Calculated properties

MgLa2FeSeS5 [#1] was studied in MACE-MPA-0 (machine-learned potential), where its GH equals 15.81 GPa, its Hill Young's modulus EH equals 43.54 GPa, its maximum zone-centre vibrational frequency of the computational cell equals 339.2 1/cm, its ΔE_mix vs. R-3 MgLa2FeS6 and R-3 MgLa2FeSe6 equals -7.924 meV per atom, its Hill-averaged Poisson ratio equals 0.377 and its longitudinal acoustic velocity (polycrystalline average) equals 4.151 km s⁻¹.

Within PET-OMat-S (machine-learned potential), In5Al2N3As4 [#160] is found to have a GH of 31.45 GPa, a Hill Young's modulus EH of 82.18 GPa, a C11 of 113.9 GPa, a C12 of 47.21 GPa, a C13 of 43.31 GPa and a C33 of 144.7 GPa.

A neutral Ga vacancy (site 1 of 4) in Ga4Se3S [Pmn21] (32-atom cell) was studied in r2SCAN+D3(BJ) (remark: doubtful), where its net spin magnetization integrated over the cell equals 0.214 Bohr magnetons and its largest atomic spin magnetic moment equals 0.022 Bohr magnetons.

Within r2SCAN, the (100) surface of Ga3Al2As5 [I-4m2] (4.0 Å film) is found to have an ionization potential of 5.65 eV.

Within HSEsol, a (101)-oriented surface of SrMnSb2 [#129] (8.1 Å thick) (remark: not the ground state; doubtful: it includes the strain energy of another functional's geometry) is found to have a γ_surf of 0.91 J/m2.

Hg4Zn12Se11STe4 [#8] was studied in HSE06, where its calculated largest energy gap near the Fermi level equals 1.081 eV and its calculated E_gap (HOMO-LUMO) equals 1.081 eV.

A neutral Pd vacancy (5-fold site) in Ba2CaPd3Bi4 [P-4m2] (30-atom cell) was studied in r2SCAN+SOC, where its mean density of states in a window of roughly ±0.4 eV centred on EF equals 0.469 states/eV per atom.

Within HSE06, a neutral indium interstitial in InGa3Se4Te2 [#8] (supercell of 30 atoms) is found to have a calculated largest energy gap near the Fermi level of 0.319 eV and a calculated E_gap (HOMO-LUMO) of 0.000 eV.

An aluminum-on-silicon substitution in CuInSiO4 [#74] (1-in-6 replacement) was studied in r2SCAN+D3(BJ), where its net spin magnetization integrated over the cell equals 1 Bohr magnetons and its largest atomic spin magnetic moment equals 0.240 Bohr magnetons.

Within AM05, LaUW2B8 [#38] is found to have a mean density of states in a window of roughly ±0.4 eV centred on EF of 0.587 states/eV per atom, a spin polarization near the Fermi level of 7.15 % and a largest atomic spin magnetic moment of 0.230 Bohr magnetons.

Within HSE06+BSE, Zn3Cd3B2P2O14 [#1] is found to have an index of refraction at 589 nm (excitons included) of 1.790.

Within r2SCAN, Ni5AuCo2 [I4/mmm] is found to have a calculated energy gap of 0.00 eV.